Compound, Symmetry, Theory, Result
BrHg4In, P-1, r2SCAN, mean Bader basin volume V_Bader of Hg 29.9 Å3; mean Bader basin volume V_Bader of In 25.4 Å3; mean Bader basin volume V_Bader of Br 33.7 Å3
Nb6NiRu, I4/mmm, r2SCAN, mean Bader basin volume V_Bader of Nb 16.2 Å3; mean Bader basin volume V_Bader of Ni 15.3 Å3; mean Bader basin volume V_Bader of Ru 20.2 Å3
AgGa2Sr5, I4/mcm, r2SCAN, mean Bader basin volume V_Bader of Sr 26.4 Å3; mean Bader basin volume V_Bader of Ag 60.7 Å3; mean Bader basin volume V_Bader of Ga 44.7 Å3
F6GaKZn, Imma, r2SCAN, mean Bader basin volume V_Bader of K 24.2 Å3; mean Bader basin volume V_Bader of Zn 8.5 Å3; mean Bader basin volume V_Bader of Ga 6.3 Å3; mean Bader basin volume V_Bader of F 15.2 Å3